Calculated properties

[DFT (PBEsol)] tetragonal tin(IV) sulfide in I4₁/amd, beryllium substitutional on tin (BeSn), 1 out of 8: lattice constant c = 10.01 Å, mean distance from the doped site to its 6 nearest neighbours = 2.412 Å, change in volume per atom = -0.586 %
[DFT (PBEsol)] Ta2Se3 in P21/m, (110) surface, 5.9 Å film: density of states within about 0.2 eV of the Fermi level = 0.230 states/eV per atom